Computed values

amorphous InGaZnO<sub>4</sub> generated with a cooling rate of 3 K/ps, O atom (bonded to 1 In and 2 Ga; 2.58 Å from the defect) at an O vacancy holding two H (charge +2; as one H on metal and a hydroxyl; the missing O was bonded to 3 In and 1 Zn; nearest metals In at 2.1 Å, In at 2.1 Å, In at 2.6 Å, Zn at 2.7 Å and Ga at 3.2 Å); LAK on r2SCAN geometries (remark: such values missed their lab check; a learned potential made the glass); C_Q(¹⁷O): 5.26 MHz